Calculated properties

Calculations on Na2PdH6 (space group Fm-3m, #225) (+3% uniaxial strain along [001]) with r²SCAN+D3(BJ) yield a volume of 10 Å³/atom.

Calculations on Fe2Pd7 (space group Fmmm, #69) with MACE-MPA-0 (machine-learned potential) yield a volume of 15 Å³/atom.

With AM05, we obtain for NaScS2 (space group R3m, #160) a volume of 20 Å³/atom.

With r²SCAN, we obtain for GeSe2O6 (space group P2_1/c, #14) a volume of 14 Å³/atom.